## Cr (110)/SrMoO₄ (001) (scheelite structure) stack
r2SCAN+rVV10 with HSE06 band edges results
n-SBH: 0.69 eV

## Na (110)/BaF₂ (111) (fluorite structure) stack
r2SCAN+rVV10 with HSE06 band edges results
n-SBH: 1.62 eV

## P-3m1 HfS2(0001) on Fm-3m Li2S(111)
r2SCAN+rVV10 results
W_sep: 0.31 J m⁻²
shortest nearest-neighbour distance across the interface: 2.76 Å
potential step due to the interface dipole: 0.85 eV

## PtGe (101) grown on SrS₂ (112)
r2SCAN+rVV10 results
shortest nearest-neighbour distance across the interface: 2.41 Å
potential step due to the interface dipole: 1.39 eV

## crystalline Nb₃AlN₄–Al₂O₃ interface, with 2 O/nm² at the interface
r2SCAN results
remark: a learned potential made the glass; this method failed its lab check
Φm,eff: 3.809 eV

## junction between Si₁₋ₓGeₓ (x = 0.875) and Ge grown on Si₀.₁₂₅Ge₀.₈₇₅(001)
HSE06 + SOC results
electron barrier from the first layer into the second layer: -0.023 eV
hole barrier from the first layer into the second layer: -0.129 eV
theoretical band gap Eg of the first layer: 0.859 eV
theoretical band gap Eg of the second layer: 0.707 eV

## PtSe₂ (0001) grown on AgCu₂PS₄ (010)
r2SCAN+rVV10 results
shortest nearest-neighbour distance across the interface: 2.54 Å
potential step due to the interface dipole: -0.24 eV

## Gd₅Si₃/4H-SiC (0001̄) interface
r2SCAN with HSE06 band edges results
remark: this method failed its lab check; 4f levels left out
n-SBH: 2.40 eV
p-SBH: 0.74 eV

## Fe₂B (101) grown on ThSe (100)
r2SCAN+rVV10 results
W_sep: 2.07 J m⁻²
shortest nearest-neighbour distance across the interface: 2.43 Å
work function difference (film minus the substrate): 1.56 eV

## Ni (111) grown on CoF₂ (110)
r2SCAN+rVV10 results
remark: this method failed a lab check: work of separation
W_sep: 0.98 J m⁻²

## Zr₃Si₂/Si (001) interface, with Er segregation
r2SCAN with HSE06 band edges results
remark: this method failed its lab check; 4f levels left out
n-SBH: 0.10 eV
p-SBH: 1.02 eV

## ScB₂/SiGe (001) interface
r2SCAN with HSE06 band edges results
remark: this method failed its lab check
n-SBH: 0.37 eV
p-SBH: 0.66 eV

## Zr₂Ni (110) grown on SrSb₂O₆ (112̄0)
r2SCAN+rVV10 results
remark: this method failed a lab check: work of separation
W_sep: 4.46 J m⁻²

## W₃Sc–ZrO₂ interface
r2SCAN with HSE06 band edges results
remark: a learned potential made the glass; doubtful
p-SBH: 4.226 eV

## MgBr₂ (0001) grown on Te (101̄0)
r2SCAN+rVV10 results
W_sep: 0.16 J m⁻²
shortest nearest-neighbour distance across the interface: 3.63 Å
potential step due to the interface dipole: -0.08 eV

## F-43m AgI(110) on Pnma LaInO3(100)
r2SCAN+rVV10 with HSE06 band edges results
hole barrier from the film into the substrate: 1.43 eV
electron barrier from the substrate into the film: -0.65 eV